DFT results

Task: estimate the r2SCAN+rVV10 and r2SCAN result for monoclinic CaHPO4·2H2O [Cc].
Answer: electron Fröhlich coupling constant 2.54, electron-polaron binding energy E_b 184 meV, polaron effective mass m*_p (electron) 0.84 m0, Fröhlich coupling constant α for holes 12.7 and ⟨ħω_LO⟩ 70 meV

Task: estimate the r2SCAN+rVV10 and r2SCAN result for CdI2-type SiS2.
Answer: electron Fröhlich coupling constant 0.661, electron-polaron binding energy E_b 39 meV, polaron effective mass m*_p (electron) 0.47 m0, Fröhlich coupling constant α for holes 0.757, stabilisation energy of the hole polaron 44 meV and polaron mass for holes 0.63 m0